| Formula | Space group | System | Theory | Remark | Result |
|---|---|---|---|---|---|
| CdBeS$_{2}$ | Pna2$_{1}$ | point defect S$_{Cd}$, at the allowed chemical potentials that minimize its formation energy | r2SCAN with HSE06 band edges | - | formation energy with Fermi level at valence band top (charge +2) 0.92 eV; formation energy with Fermi level at valence band top (charge +1) 1.11 eV; formation energy with Fermi level at valence band top (charge 0) 2.08 eV; formation energy with Fermi level at valence band top (charge -1) 4.00 eV; formation energy with Fermi level at valence band top (charge -2) 6.21 eV |
| BaYAgSe$_{2}$S | Cmcm | (011) slab, outermost layer Ag, subsurface Se, from the bulk band edges | r2SCAN+rVV10 | - | electron affinity 3.74 eV |
| Ba$_{2}$DySbO$_{6}$ | Fm-3m | point defect W$_{Sb}$ | r2SCAN with HSE06 band edges | further charges may be stable | unpaired electrons (charge +1) 0.00; unpaired electrons (charge 0) 1; unpaired electrons (charge -1) 2 |
| BaAg$_{2}$O$_{2}$ | I4$_{1}$/amd | point defect V$_{O}$ | DD-RSH-CAM | - | transition level above valence band (+2/+1) 0.77 eV; transition level below conduction band (+2/+1) 2.99 eV; transition level above valence band (+1/0) 1.64 eV; transition level below conduction band (+1/0) 2.12 eV |
| Rb$_{3}$Sb$_{2}$Br$_{9}$ | P2$_{1}$/c | point defect V$_{Br}$, Wyckoff 4e, x = 0.18, y = 0.7, z = 0.61 | r2SCAN+rVV10 with HSE06 band edges | - | transition level above valence band (+1/0) 1.37 eV; transition level below conduction band (+1/0) 1.39 eV; transition level above valence band (0/-1) 2.04 eV; transition level below conduction band (0/-1) 0.71 eV |
| C14H18O12S2Zn | P-1 | (10-1) surface, ending in O (out of CH2O2S) over H2O (out of H4O), 2 H (out of H4O), CH2OS (out of CH2O2S) and C, from the bulk band edges | r2SCAN+rVV10 | - | electron affinity 4.05 eV |
| GaAlTe3 | Cc | Te on Ga's site | HSE06 hybrid DFT | further charges may be stable | transition level above valence band (+3/+1) 0.10 eV; transition level below conduction band (+3/+1) 1.30 eV; transition level above valence band (+1/0) 0.44 eV; transition level below conduction band (+1/0) 0.97 eV; transition level above valence band (0/-1) 0.51 eV; transition level below conduction band (0/-1) 0.89 eV |
| CaLaPtCu | Amm2 | (011) slab, outermost layer half a layer of La, subsurface Cu | r2SCAN meta-GGA | - | work function 2.73 eV |
| SrLaGa$_{3}$O$_{7}$ | Cmm2 | point defect V$_{Ga}$, Wyckoff 4e, x = 0, y = 0.36, z = 0.54 | HSE06 hybrid DFT | - | transition level above valence band (+3/+2) 0.54 eV; transition level below conduction band (+3/+2) 4.51 eV; transition level above valence band (+2/+1) 0.94 eV; transition level below conduction band (+2/+1) 4.10 eV; transition level above valence band (+1/0) 2.09 eV; transition level below conduction band (+1/0) 2.95 eV |
| CdZnSeS | R3m | (10-14) surface, ending in Zn over Se, from the bulk band edges | r2SCAN meta-GGA | - | electron affinity 4.99 eV |
| La2MoO6 | I41/acd | interstitial H | DD-RSH-CAM | - | transition level above valence band (+1/0) 4.03 eV; transition level below conduction band (+1/0) 1.12 eV; transition level above valence band (0/-1) 4.65 eV; transition level below conduction band (0/-1) 0.49 eV |
| AgZnInSe$_{3}$ | Cm | point defect Ag$_{Zn}$ | r2SCAN+rVV10 with HSE06 band edges | - | transition level above valence band (0/-1) 0.26 eV; transition level below conduction band (0/-1) 0.69 eV |
| Cu3Mo2O9 | Pnma | (001) surface, ending in O over O and Mo, from the bulk band edges | r2SCAN meta-GGA | - | electron affinity 6.92 eV |
| HgCd$_{2}$Te$_{3}$ | Cmc2$_{1}$ | point defect Te$_{Cd}$ | r2SCAN+rVV10 with HSE06 band edges | - | transition level above valence band (+2/+1) 0.12 eV; transition level below conduction band (+2/+1) 0.94 eV; transition level above valence band (+1/0) 0.20 eV; transition level below conduction band (+1/0) 0.86 eV; transition level above valence band (0/-2) 1.01 eV; transition level below conduction band (0/-2) 0.05 eV |
| CsNiCl3-type cesium cadmium tribromide | - | point defect Pr$_{Cd}$ | DD-RSH-CAM | further charges may be stable; 4f levels left out | transition level above valence band (+1/-1) 4.36 eV; transition level below conduction band (+1/-1) 1.37 eV |
| silicon(IV) oxide (SiO$_{2}$) | P3$_{2}$21 | migration of the sodium interstitial, α-quartz, 1+ charge state | r2SCAN meta-GGA | - | migration barrier (along [0 0 1]) 0.12 eV; upper bound on the migration barrier (in all three dimensions) 0.95 eV |